formula & symmetry & case & theory & remark & e²qQ/h (⁹¹Zr) [MHz] \\
\hline
monoclinic ZrO2 & P21/c & interstitial Zr, charge +1, spin 1/2, about C1 symmetry, nucleus: Zr with 7 O at 2.05 to 2.28 Å, 5.32 Å from the atom with the most spin & PBEsol on HSE06 geometries & not checked against measurements & -26.9 \\